First-principles data

optB88-vdW run on trigonal NbVC (P3m1), point defect Nb_V^{×} (site 2 of 3), 36-atom cell finished: D(E) averaged from about 0.4 eV below to about 0.4 eV above EF = 0.631 states/eV per atom
HSE06 run on cubic ZrNi4Ga (F-43m), point defect Zr_Ni^{×}, 24-atom cell finished: D(E) averaged from about 0.4 eV below to about 0.4 eV above EF = 0.493 states/eV per atom
WC run on tetragonal ScMo2Al4 (I4/mmm) finished: D(E) averaged from about 0.4 eV below to about 0.4 eV above EF = 0.499 states/eV per atom
r²SCAN+rVV10+SOC run on Nb4AuZnC2 (P-6m2), neutral Nb-on-Au antisite, 32-atom cell finished: D(E) averaged from about 0.4 eV below to about 0.4 eV above EF = 0.531 states/eV per atom
BEEF-vdW run on Ti5As2S (Pbam) finished: D(E) averaged from about 0.4 eV below to about 0.4 eV above EF = 0.792 states/eV per atom
HSE06 run on rhombohedral La8AsTe4S3 (R-3m), point defect Br_S, 1 in 6 finished: D(E) averaged from about 0.4 eV below to about 0.4 eV above EF = 0.355 states/eV per atom
MGGAC run on hexagonal Zr2MoB6 (P6/mmm) finished: D(E) averaged from about 0.4 eV below to about 0.4 eV above EF = 0.336 states/eV per atom
HSE06 run on tetragonal Mo3Ge2Si4 (I4/mmm), point defect Bi_Ge, 25% Bi finished: D(E) averaged from about 0.4 eV below to about 0.4 eV above EF = 0.158 states/eV per atom
PBEsol run on tetragonal Ni8In2P (P4/mmm) finished: D(E) averaged from about 0.4 eV below to about 0.4 eV above EF = 0.848 states/eV per atom
vdW-DF-cx run on 1T-platinum diselenide (P-3m1), point defect Hf_Pt, 1 in 9 finished: D(E) averaged from about 0.4 eV below to about 0.4 eV above EF = 0.144 states/eV per atom
LDA run on tetragonal NiCo2Te4 (I41/amd), point defect v_Co^{×}, 28-atom cell finished: D(E) averaged from about 0.4 eV below to about 0.4 eV above EF = 0.565 states/eV per atom
MS-PBEl run on Hf3Ti2In3 (P63/mcm) finished: D(E) averaged from about 0.4 eV below to about 0.4 eV above EF = 1.009 states/eV per atom
r2SCAN run on Y2Pd6PS7 (Cm), close pair finished: D(E) averaged from about 0.4 eV below to about 0.4 eV above EF = 0.240 states/eV per atom
AM05 run on hexagonal CaYPd4Al2 (P-6m2) finished: D(E) averaged from about 0.4 eV below to about 0.4 eV above EF = 0.511 states/eV per atom
rVV10 run on trigonal ordered Zr0.2Ti0.8S2 (P-3m1), point defect Zr_i^{×}, 45-atom cell finished: D(E) averaged from about 0.4 eV below to about 0.4 eV above EF = 0.425 states/eV per atom
PBEsol run on tetragonal Hf3ZrC2N2 (P4mm) (remark: doubtful) finished: D(E) averaged from about 0.4 eV below to about 0.4 eV above EF = 0.190 states/eV per atom
HSE06 run on trigonal Mg3Y3IrPt2 (P31m), point defect Ir_i^{×}, 27-atom cell finished: D(E) averaged from about 0.4 eV below to about 0.4 eV above EF = 0.486 states/eV per atom
HSE06 run on monoclinic hafnium tritelluride (HfTe3) (P21/m), point defect Sn_Hf, 12.5% Sn (remark: doubtful) finished: D(E) averaged from about 0.4 eV below to about 0.4 eV above EF = 0.312 states/eV per atom
PBEsol run on CuIn5 (I4/mcm), Fe substituting for Cu, 1 in 4 (remark: doubtful) finished: D(E) averaged from about 0.4 eV below to about 0.4 eV above EF = 0.387 states/eV per atom
LDA run on trigonal HfPdSi (P31m), point defect Pd_Si^{×} (next to 3 Hf and 6 Pd), 27-atom cell (remark: doubtful: the average over energy may be far from the value at the Fermi level itself, and can even change the other way) finished: D(E) averaged from about 0.4 eV below to about 0.4 eV above EF = 0.473 states/eV per atom
r²SCAN+rVV10 run on tetragonal YTi2Al4 (I4/mmm), point defect N_i^{×}, 28-atom cell finished: D(E) averaged from about 0.4 eV below to about 0.4 eV above EF = 0.722 states/eV per atom
HSE06 run on orthorhombic Sc3SiSe2 (Immm), point defect S_Se, 10% S finished: D(E) averaged from about 0.4 eV below to about 0.4 eV above EF = 0.268 states/eV per atom
SOGGA run on NiB (Cmcm), Sb substituting for Ni, 1 in 12 finished: D(E) averaged from about 0.4 eV below to about 0.4 eV above EF = 0.451 states/eV per atom
HSEsol run on La2Ru3CoGa4 (P-4m2), neutral Ru vacancy (site 1 of 3), 30-atom cell finished: D(E) averaged from about 0.4 eV below to about 0.4 eV above EF = 0.457 states/eV per atom
LAK run on orthorhombic PtSi2 (Pnnm) (remark: doubtful: the k-mesh, or the interpolation on it, may be too coarse) finished: D(E) averaged from about 0.4 eV below to about 0.4 eV above EF = 0.294 states/eV per atom
HSE06 run on tetragonal NiAl5 (I4/mcm) finished: D(E) averaged from about 0.4 eV below to about 0.4 eV above EF = 0.229 states/eV per atom
BLYP run on tetragonal ZrIr2Ni (P4/mmm) finished: D(E) averaged from about 0.4 eV below to about 0.4 eV above EF = 0.798 states/eV per atom
HISS run on tetragonal EuFe4Al8 (I4/mmm), point defect v_Fe^{×}, 26-atom cell finished: D(E) averaged from about 0.4 eV below to about 0.4 eV above EF = 0.260 states/eV per atom, spin polarization near the Fermi level = -17.51 %, total spin magnetic moment of the cell = 31.7 μB, maximum spin magnetic moment on a single atom = 6.910 μB
TPSS run on Mg14NiSn (Amm2), neutral Mg vacancy (site 2 of 7), 32-atom cell finished: D(E) averaged from about 0.4 eV below to about 0.4 eV above EF = 0.406 states/eV per atom
PBEsol run on Ta5Nb3Mn4In4 (I4mm) finished: D(E) averaged from about 0.4 eV below to about 0.4 eV above EF = 0.727 states/eV per atom, energy of mixing ΔE_mix (reference states: Nb2MnIn and Ta2MnIn, both in space group P4/mmm) = -0.572 meV per atom
r2SCAN run on tetragonal Sr2Pd5P2 (P4/mmm), point defect La_Sr (16-fold site), 1 in 8 finished: D(E) averaged from about 0.4 eV below to about 0.4 eV above EF = 0.334 states/eV per atom
r²SCAN+D3(BJ) run on orthorhombic Ti2Mo3Si3 (Ibam) finished: D(E) averaged from about 0.4 eV below to about 0.4 eV above EF = 0.577 states/eV per atom